Calculated properties

Formula, Space group, System, Functional, Mean atomic volume [Å3/atom]
trigonal Sr3Pb3N2Bi2, #164, -, mBEEF, 28.3
trigonal Ga4AlBAs6, #156, -, GFN1-xTB (tight binding), 21.8
hexagonal TiMoPbC, #186, -, HISS, 15.2
trigonal In7GaSe4S4, #156, pressurized to 1 GPa, rev-vdW-DF2, 26.8
orthorhombic Co9Cu5, #38, +1.2% biaxial strain parallel to (001), SevenNet-0 (machine-learned potential), 11.3
orthorhombic cadmium selenate (CdSeO4), #63, -, CHGNet 0.3.0 (machine-learned potential), 15.2
rhombohedral Sb3Se4, #166, -, vdW-DF, 30.4
trigonal Ag3In2, #164, -, r²SCAN, 21.1